Task: estimate the r2SCAN+SOC result for S substituting for Te (3-fold site) in BaScAuTe3 (space group Cmcm) (1 in 18) (remark: doubtful: it includes the strain energy of another functional's geometry).
Answer: substitution energy E_sub -0.6 eV

Q: What does r2SCAN+rVV10 give for the Sb(S) defect (site 3 of 3) in ordered MgPbS₁.₅Se₀.₅ (space group Pm) (1 in 12)?
A: The substitution energy E_sub is 3.2 eV.

Q: What does DFT-HSE06 give for the Zn(Al) defect (site 2 of 4) in Hf₃NbAl₈ (space group Cm) (1 in 24)?
A: The substitution energy E_sub is -0.2 eV.

Task: estimate the DFT-HSE06 result for the Ti(Ta) defect in TaNb₅As₂P₄ (space group P1) (1 in 4).
Answer: substitution energy E_sub -0.2 eV

Task: estimate the AM05 result for the Sn(In) defect (site 1 of 5) in In₅GaAs₄Sb₂ (space group Pmm2) (1 in 10) (remark: doubtful: it includes the strain energy of another functional's geometry).
Answer: substitution energy E_sub 0.6 eV

Task: estimate the DFT-HSE06 result for the Sr(La) defect in LaScC (space group Pmmn) (1 in 12).
Answer: substitution energy E_sub 0.6 eV

Task: estimate the rVV10 result for the Na(Ta) defect (site 2 of 2) in 4Hb-tantalum disulfide (1 in 12).
Answer: substitution energy E_sub 2.8 eV

Q: What does DFT-PBEsol give for As substituting for Sb in Au3Sb2 (space group Ibam) (1 in 12)?
A: The substitution energy E_sub is 0.4 eV.

Q: What does MACE-MPA-0 (machine-learned potential) give for the In(Zn) defect (6-fold site) in TaZn₂ (space group P6₃/mmc) (1 in 24)?
A: The substitution energy E_sub is 0.8 eV.

Q: What does r2SCAN+rVV10+SOC give for the Pt(In) defect in L12 Ag₃In (1 in 8) (remark: doubtful: it includes the strain energy of another functional's geometry)?
A: The substitution energy E_sub is 0.1 eV.

Q: What does r2SCAN+SOC give for the Se(Zn) defect in chalcopyrite zinc germanium phosphide (space group I4̄2d) (1 in 8)?
A: The substitution energy E_sub is 3.2 eV.

Task: estimate the MS-PBEl result for the Sn(Mg) defect in MgZrRuRh (space group P4mm) (1 in 8) (remark: doubtful: it includes the strain energy of another functional's geometry).
Answer: substitution energy E_sub -1.1 eV

Task: estimate the GAM result for the Cd(Pd) defect (site 2 of 3) in Pd₃Cu₃In₂ (space group Pmmm) (1 in 12) (remark: doubtful: it includes the strain energy of another functional's geometry).
Answer: substitution energy E_sub 1.5 eV

Task: estimate the DFT-HSE06 result for the As(Te) defect (site 1 of 2) in Cu₂ZnSiSTe₃ (space group Cm) (1 in 12) (remark: doubtful: the run may have ended in a false, metastable or unconverged electronic or spin state).
Answer: substitution energy E_sub 1.1 eV

Task: estimate the DFT-r2SCAN result for vanadium on the W site (next to 6 S) in ordered W₀.₅Mo₀.₅SSe (space group P6̄m2) (1 in 6) (remark: doubtful: it includes the strain energy of another functional's geometry).
Answer: substitution energy E_sub -0.4 eV

Task: estimate the PET-OMat-S (machine-learned potential) result for the Te(Se) defect in MgIn₂Se₄ (magnesium indium selenide) (space group I4̄) (1 in 20).
Answer: substitution energy E_sub 0.5 eV

Task: estimate the MACE-MPA-0 (machine-learned potential) result for the Be(Mg) defect (4-fold site) in Mg₃BN₃ (magnesium boron nitride) (space group P4/mmm) (1 in 12).
Answer: substitution energy E_sub 0.4 eV

Q: What does TM give for Te substituting for Se (site 2 of 3) in Zn6SSe5 (space group Pmm2) (1 in 10) (remark: doubtful: it includes the strain energy of another functional's geometry)?
A: The substitution energy E_sub is 0.7 eV.

Task: estimate the DFT-PBEsol result for the Nb(Ir) defect in ZnIrF₆ (space group R3̄) (1 in 4).
Answer: substitution energy E_sub -9.0 eV

Task: estimate the rev-vdW-DF2 result for the Re(Mo) defect (site 3 of 4) in Nb₃Mo₁₃ (space group Pm3̄m) (1 in 26) (remark: doubtful: it includes the strain energy of another functional's geometry).
Answer: substitution energy E_sub 0.0 eV

Q: What does MACE-MPA-0+D3(BJ) (machine-learned potential) give for Na substituting for Y (site 1 of 2) in cubic Y2O3 (space group Ia-3) (1 in 16)?
A: The substitution energy E_sub is 7.2 eV.

Q: What does SevenNet-l3i5 (machine-learned potential) give for the Co(Mn) defect in Heusler MnFe₂Al (space group Fm3̄m) (1 in 8) (remark: not the ground state)?
A: The substitution energy E_sub is 0.2 eV.

Q: What does PET-MAD-S 1.6 (machine-learned potential) give for the Cd(Al) defect in Cu₂ZnAlSe₄ (space group I4̄2m) (1 in 4)?
A: The substitution energy E_sub is 1.8 eV.

Task: estimate the DFT-r2SCAN result for Si substituting for P in CdGePAs (space group Cc) (1 in 8).
Answer: substitution energy E_sub 1.5 eV

Q: What does r2SCAN+D3(BJ) give for the In(Ge) defect in Bi₂Ge₃O₉ (space group P6₃/m) (1 in 6) (remark: doubtful: it includes the strain energy of another functional's geometry)?
A: The substitution energy E_sub is 2.6 eV.

Task: estimate the r2SCAN+SOC result for the Ge(Bi) defect in Ti₆PdBi (space group Pm3̄) (1 in 4).
Answer: substitution energy E_sub -1.4 eV

Q: What does PET-OMat-S (machine-learned potential) give for the Cd(Al) defect in MgAg₆Al (space group P4/mmm) (1 in 4)?
A: The substitution energy E_sub is 0.1 eV.

Task: estimate the DFT-r2SCAN result for the Si(C) defect in Sr₂IrAuC (space group P4/mmm) (1 in 6).
Answer: substitution energy E_sub 1.2 eV

Task: estimate the DFT-PBEsol result for the In(Ga) defect (site 3 of 6) in Ga₆AlP₆As (space group R3m) (1 in 18).
Answer: substitution energy E_sub 0.5 eV

Task: estimate the r2SCAN+rVV10 result for the Sc(Ti) defect in NiAs-type titanium monoselenide (1 in 18).
Answer: substitution energy E_sub -0.9 eV

Q: What does DFT (LDA) give for the P(O) defect in 3R-YCuO₂ (1 in 26) (remark: doubtful: it includes the strain energy of another functional's geometry)?
A: The substitution energy E_sub is 6.3 eV.

Q: What does DFT-HSE06 give for the Hf(La) defect in LaY₃O₆ (space group R3) (1 in 4) (remark: doubtful: it includes the strain energy of another functional's geometry)?
A: The substitution energy E_sub is 2.1 eV.